Simulation summary

Sc-doped polar orthorhombic HfO2 (Pca2₁) with Sc on 6.25% of cation sites and charge-compensating vacancies on 1.56% of O sites, (001) film, -1% biaxial strain, one Hf30Sc2O63 SQS, lowest-barrier unconstrained switching path found, 32 f.u. / HSE06 on r2SCAN+rVV10 geometries / theoretical band gap (at the transition state) 5.27 eV
silicon-rich hydrogenated amorphous silicon nitride (SiN:H) with 13% H (modelled as Si52N56H16), reaction Si-Si + NH3 → Si-NH2 + H-Si of one molecule with one Si-Si bond, mean over 3 typical bonds / PBE0-D3(BJ) on r2SCAN+rVV10 geometries (remark: barely checked against measurements; the glass is a bond-switching model; probably about 0.2 eV too low, to judge by coupled cluster on molecules; many such bonds gave no path; at some sites a higher saddle may lie on the way; at some sites it includes the molecule's move from another atom, where it may react more easily) / ΔE‡ relative to the molecule's lowest minimum beside the bond 1.99 eV
initially bare tetragonal SrTiO3(001), SrO-ended, after replacing 5.0 O per nm² by 2 Cl each, reaction O(surface) + Cl2(g) → 2 Cl(surface) + 1/2 O2(g), 1.21 nm² cell / rev-vdW-DF2//r2SCAN+rVV10 (remark: not checked against measurements; a rebuilt layer, which a real surface needn't reach) / mean ΔE_rxn from zero up to this coverage -1.63 eV
4H-silicon carbide, Si-site vanadium neighboring Si-site Sc, 4H polytype, charge -1, spin 1/2, on the quasi-cubic site of Si and the quasi-cubic site of Si, about C1 symmetry, nucleus: Sc with 4 C at 2.10 to 2.14 Å, part of the defect, 3.09 Å from the atom with the most spin / r2SCAN on HSE06 geometries (remark: not checked against measurements) / ⁴⁵Sc quadrupolar coupling constant C_Q -7.21 MHz
thermal ALD of IrAl on Al/Ir-terminated IrAl(110) from Ir(C2H4)2Cp, then Al(C2H5)3, doses: 10 Pa for 2 s then 100 Pa for 10 s, with 5 s purges / a mean-field microkinetic model on rev-vdW-DF2 (worse than guessing on published processes) (remark: this model missed its lab check; the model has no sink for the precursor's carbon, so any that stays limits growth; no growth of IrAl; that may be false, as this functional puts deposition too far uphill) / net Al gain per ALD cycle at a substrate temperature of 100 °C 0.00 atoms/nm² / net Ir gain per ALD cycle at a substrate temperature of 100 °C 0.00 atoms/nm²
Zn_Hf near the a-HfO2/a-InGa3Zn2O8 interface, 2.5 Å from interface 2 in a-HfO2, coordinated by 6 O / TASK (remark: one site in one model; the glass itself may hold the carrier; includes a wider rearrangement of the stack; involves a charge at which the stack's own anions bond to each other; not converged with the cell's size; the same calculation in HSE06 missed its lab check) / E(+2/0) − E_V, with E_V of amorphous InGa3Zn2O8 0.28 eV / E(0/-2) − E_V, with E_V of amorphous InGa3Zn2O8 0.79 eV
bare (0001) β-Si3N4, C atom (bonded to 2 C and F) of intact adsorbed hexafluorobutadiene, adsorbed at a surface density of 0.67 × 10¹⁴ per cm² / r2SCAN on r2SCAN+rVV10 geometries (remark: the surface is metastable, as it has a lower form; at best metastable, as a reacted form is lower) / net Bader charge of the carbon atom in the ground state 0.58 e
HfO2 (Pca21), La on Hf's site next to Mg on Hf's site, in its lowest form at each charge / HSE06 hybrid DFT (remark: the supercell may bias an open shell's anisotropy; not checked against measurements) / formation energy change ΔE_form of the defect in charge state 0 for a -1.5% hydrostatic change in cell volume 269 meV / formation energy change ΔE_form of the defect in charge state 0 for a +1.5% hydrostatic change in cell volume -270 meV / change in defect formation energy at -2% biaxial strain in the (001) plane for charge state 0 262 meV / change in defect formation energy at +2% biaxial strain in the (001) plane for charge state 0 -317 meV / strain-induced shift in formation energy for charge state q = 0, uniaxial stress along [100], ε = -1% -63 meV / strain-induced shift in formation energy for charge state q = 0, uniaxial stress along [100], ε = +1% 57 meV
additional rhodium atom in the amorphous LaAlO3 matrix, charge state q = +3, electron chemical potential at midgap, average over the cells' most stable sites / r2SCAN meta-GGA (remark: not checked against measurements; a learned potential made the glass) / solution energy with bulk rhodium as the reference state 3.57 eV / solution energy relative to a free Rh atom -1.84 eV
Nb(CH3O)5 + SiH3N(CH3)2 → Nb(N(CH3)2)(CH3O)4 + SiH3OCH3 (ligand exchange, gas phase) / ωB97X-D3(BJ) / molar reaction entropy Δ_rS at T = 298 K and p = 1 bar -8.4 J/(mol K) / ZPE contribution to the enthalpy of reaction -0.2 kJ/mol
the reaction SiH3CH3* → SiH2CH3* + H* on Ni/Si-terminated NiSi(111) precovered with 1.9 (Cp) per nm², 1.54 nm² cell / r2SCAN+rVV10//rev-vdW-DF2 (remark: the same calculation in rev-vdW-DF2 missed its lab check on clean surfaces' barriers; an adsorbed state may be short-lived) / E_a from the adsorbed reactant 0.10 eV
pre-reactive complex for gas-phase ligand exchange between SnCl2 and In(CH3)3 to form Sn(CH3)Cl and In(CH3)2Cl, total electron spin 0 / ωB97M-V//ωB97X-D3(BJ) (remark: not checked against measurements) / enthalpy relative to the separated reactants at 298 K -13.4 kJ/mol